tetragonal ZnTiN2 [#122] by r2SCAN → volume per atom 12 Å³/atom